Computed values

crystal  system  theory  remark  average DOS within approximately ±0.2 eV of the Fermi level [states/eV per atom]
Co2Se3  (0001) thin film, thickness of about 10 Å, with substitution of the outermost Co by Fe  OFR2  doubtful: the cells may differ in a second way, such as a distortion that only some of them made, so their differences needn't come from the stated change  0.465